bare NiSi (010) substrate (Pnma axes, b < a, c), surface Ni atom (bonded to 4 Si, and to Cl of the adsorbate; 0.3 Å above the adsorbate-free surface's top heavy atom; one of 2 alike) beside reacted SnCl4 (split into Cl2Sn (on Ni and Si) and 2 × Cl (on Si)), adsorption density 0.89 nm⁻²; r²SCAN on r²SCAN+rVV10 geometries (remark: the thin slab distorts; the surface is metastable, as it has a lower form; other products may be lower); Bader charge of Ni (ground state) -0.37 e; Bader charge of Ni (with the core hole, counting its charge) 0.00 e